Task: estimate the HSE06 result for the (10-10) surface of RhPt2Zn [R-3m] (7.9 Å film).
Answer: computed band gap 0.00 eV

Q: What does HSE06 give for the (11-20) surface plane of AgCuAl4 [P3m1, No. 156] (film thickness 7.1 Å)?
A: The computed band gap is 0.00 eV.

Task: estimate the r2SCAN result for the (101) surface plane of IrPt4Ni5 [P4/mmm, No. 123] (film thickness 10.6 Å).
Answer: computed band gap 0.00 eV

Q: What does HISS give for Mo8Cr [I4/mmm, No. 139]?
A: The computed band gap is 0.00 eV.

Task: estimate the PBEsol+DMFT result for the (110) surface plane of ScNiCu [I4mm, No. 107] (film thickness 11.3 Å).
Answer: computed band gap 0.00 eV

Q: What does PBEsol give for InAl5P2Bi3As [P1, No. 1]?
A: The computed band gap is 0.00 eV.

Task: estimate the HSE06 result for a slab model of the (101) surface of Zr5Ga3 (~7 Å thick, outermost Ga replaced by In).
Answer: computed band gap 0.00 eV

Q: What does r2SCAN give for the (10-10) surface of CsIBr2 [R-3m] (11.1 Å film)?
A: The computed band gap is 2.13 eV.

Task: estimate the r²SCAN+D3(BJ)-ATM result for Y2CuAl3 [P6_3/mmc, No. 194].
Answer: computed band gap 0.00 eV

Task: estimate the PBEsol result for the (010) surface plane of KGeF2Cl [P2_1/m, No. 11] (film thickness 11.7 Å).
Answer: computed band gap 3.19 eV

Q: What does WC give for a slab model of the (110) surface of SrSiAs2 (film thickness ~10 Å, plane indexed on the ordered lattice, P replacing the outermost As atoms)?
A: The computed band gap is 1.22 eV.

Q: What does PBEsol+DMFT give for LaCr2P2 [I4/mmm]?
A: The computed band gap is 0.00 eV.

Q: What does HSE06 give for a 2D form of hafnium molybdate [P-3m1, No. 164] (1L)?
A: The computed band gap is 4.89 eV.

Q: What does TPSSh give for Mg3BeCd2Se6 [P1, No. 1]?
A: The computed band gap is 2.70 eV.

Task: estimate the B3LYP result for Sn2Ge6Se6TeS [Imm2].
Answer: computed band gap 1.03 eV

Q: What does HSEsol give for Hf2CrN3 [Immm]?
A: The computed band gap is 0.00 eV.